DFT results

AlBSb2 in P-4m2 by LDA (remark: doubtful: it includes the strain energy of another functional's geometry) => E_mix (ref. BSb and AlSb, both F-43m) 180.2 meV per atom